First-principles data

| Formula | Symmetry | Functional | Magnetic moment [Bohr magnetons per atom] |
|---|---|---|---|
| intermetallic Pd$_{2}$Cu | I4/mmm | r2SCAN | 0.00 |